Computed values

ordered In0.25Ga0.75S in R3m, neutral S vacancy (site 2 of 4), supercell of 32 atoms
functional: r2SCAN+D3(BJ)
calculated largest Eg near the Fermi energy: 1.028 eV
calculated energy gap between occupied and unoccupied states: 1.028 eV

AgGaBr2I2 in P1, neutral Ag vacancy, supercell of 30 atoms
functional: AM05
remark: doubtful: the moment doesn't fit the electron count, so bands are partly filled on this k-mesh
calculated largest Eg near the Fermi energy: 2.606 eV
calculated energy gap between occupied and unoccupied states: 0.000 eV

yttrium scandium oxide (Y3ScO6) in R-3, substitutional La on the Sc site (site 2 of 2), site fraction 1/4
functional: PBEsol
calculated largest Eg near the Fermi energy: 4.276 eV
calculated energy gap between occupied and unoccupied states: 4.276 eV

lead zirconium titanium oxide (Pb3Zr2TiO9) in P3m1, neutral O vacancy (next to 1 Ti), supercell of 30 atoms
functional: HSE06
calculated largest Eg near the Fermi energy: 1.850 eV
calculated energy gap between occupied and unoccupied states: 1.341 eV

lutetium oxide (LuO2) in C2/m
functional: CAM-B3LYP
calculated largest Eg near the Fermi energy: 9.298 eV
calculated energy gap between occupied and unoccupied states: 9.298 eV

LiNbO3-type ZnSnO3 in R3c
functional: HSE06
calculated largest Eg near the Fermi energy: 3.088 eV
calculated energy gap between occupied and unoccupied states: 3.088 eV
experiment: band gap = 3.4 eV

α-AlF3 in R-3c
functional: DD-RSH-CAM
calculated largest Eg near the Fermi energy: 15.30 eV
calculated energy gap between occupied and unoccupied states: 15.30 eV
experiment: band gap = 11.0 eV (approximate value)

ordered BaSe0.25Te0.75 in Pmmm, substitutional Sb on the Te site (site 2 of 2), site fraction 1/12
functional: HSE06
calculated largest Eg near the Fermi energy: 1.069 eV
calculated energy gap between occupied and unoccupied states: 0.735 eV
total spin moment per cell: 1 Bohr magnetons
highest spin magnetic moment among all atomic sites: 0.600 Bohr magnetons

La3LuO6 in Pm
functional: DD-r2SCANH
calculated largest Eg near the Fermi energy: 6.112 eV
calculated energy gap between occupied and unoccupied states: 6.112 eV

lithium thallium zinc selenide (LiTlZnSe2) in P3m1, substitutional In on the Tl site, 11.1% In doping
functional: LAK
calculated largest Eg near the Fermi energy: 1.312 eV
calculated energy gap between occupied and unoccupied states: 1.312 eV

Na2InRhO4 in P2/m, Mg substituting for Na (site 1 of 2), 1 in 8
functional: Hartree-Fock
calculated largest Eg near the Fermi energy: 12.19 eV
calculated energy gap between occupied and unoccupied states: 12.19 eV

BaAg2SnSe3Te in P1, Cd substituting for Ag (site 1 of 2), 1 in 8
functional: HSE06
calculated largest Eg near the Fermi energy: 0.698 eV
calculated energy gap between occupied and unoccupied states: 0.000 eV

magnesium lead sulfide (MgPb6S7) in P-1, substitutional P on the S site (site 4 of 4), site fraction 1/14
functional: r²SCAN
calculated largest Eg near the Fermi energy: 0.852 eV
calculated energy gap between occupied and unoccupied states: 0.000 eV

GaI2 in C2/m, Si substituting for Ga, 1 in 8
functional: optB88-vdW
calculated largest Eg near the Fermi energy: 0.359 eV
calculated energy gap between occupied and unoccupied states: 0.000 eV

potassium gold cobalt oxide (K2AuCoO4) in Pm, substitutional Mn on the Co site, site fraction 1/4
functional: HSE06
calculated largest Eg near the Fermi energy: 3.559 eV
calculated energy gap between occupied and unoccupied states: 3.559 eV
total spin moment per cell: 10 Bohr magnetons
highest spin magnetic moment among all atomic sites: 3.372 Bohr magnetons

In5P3S3 in Pm
functional: HSE06
calculated largest Eg near the Fermi energy: 1.719 eV
calculated energy gap between occupied and unoccupied states: 1.719 eV